With AM05+U, we obtain for MgMnSe2 [#115] a max. atomic spin moment ms of 4.569 μB. Calculations on GeS4SbSc [#119] with PBE yield a formation energy per atom of -0.74 eV atom⁻¹.